First-principles data

TiSi2C3 (P3m1, No. 156), -1.5% biaxial strain in the (0001) plane by mBJ => electron effective mass 0.53 electron masses
SiGe (Cm, No. 8), +1.5% shear strain between [010] and [001] by optB88-vdW (remark: doubtful) => electron effective mass 0.28 electron masses